Calculated properties

| Compound | Case | Method | Remark | Energy barrier for moving the defect-free domain wall over the same wall area [eV] |
|---|---|---|---|---|
| 180° domain wall on (010) in ferroelectric orthorhombic Pca2_1 HfO2 with N substituted for O at the wall | with the tetragonal pattern reversed and the polar layers in register, which is locally Pbca, at +1% biaxial strain across the polar axis, charge -1, defect at (0.25, 0.75, 0.25) of the non-polar parent's cell, 3-fold O site, one defect per 53 Å² of wall, wall moving with oxygen crossing the cation plane | HSE06 on r2SCAN+rVV10 geometries | not checked against measurements | 0.973 |
| Hi⁺ bonded to O at the 180° domain boundary on the (010) plane in polar Pca2₁ Hf0.5Zr0.5O2 | tetragonal distortion in antiphase across a Pbca-like boundary, polar layers not offset, cation planes alternating along the c axis, net charge +1, defect at nonpolar parent coordinates (0.25, 0.75, 0.25), O site of coordination number 3, 53 Å² of boundary per defect, boundary motion with O traversing the cation plane | HSE06 on r2SCAN+rVV10 geometries | not checked against measurements | 0.849 |